W substituting for Al at the Σ5 (310)[001] symmetric tilt grain boundary in CsCl-type RuAl (1.18 solute atoms per nm²) was studied in RPBE (remark: not checked against measurements; the solute's site lies off the boundary plane), where its segregation energy from the same sort of site in bulk RuAl (negative if bound) (most stable site) equals 0.40 eV.